Computed values

[rev-vdW-DF2] Si(100)-(2×1), with one NH2 and one H on each dimer, and every NH2 on the same side of the row, band of the scissor of NH2 bonded to Si (4 modes per cell) at the reacting site before the step N-H* + HfCl4 → N-HfCl3* + HCl, 1.2 nm² cell: harmonic wavenumber (intensity-weighted mean) = 1524 cm-1